r2SCAN predicts that NaMn3O4 (Pc, No. 7) has a V/N of 13.0 Å^3/atom.
HSE06 gives Lu2MgZrO6 (P21/c, No. 14) a ΔHf of -3.42 eV atom⁻¹.
r2SCAN predicts that ThMnCoSn2 (I4/mmm, No. 139) has a ΔHf of -0.30 eV atom⁻¹.
r²SCAN+rVV10 predicts that TaOCl2 (C2/m, No. 12) has a V/N of 19.9 Å^3/atom.